| formula | symmetry | case | method | strain normal to the (10-10) plane [%] |
|---|---|---|---|---|
| LiSnAs | R-3m | -2% (10-10) biaxial strain | r2SCAN | 1.192 |
| Pb4SnSTe4 | R-3m | +2% biaxial strain in the (10-10) plane | HSE06 | -1.681 |